Computed values

At the r2SCAN level, ordered Ge0.75Si0.25 [R3m, rhombohedral] ((0001) plane strained biaxially by +2%) shows a computed minimum direct band gap of 0.287 eV.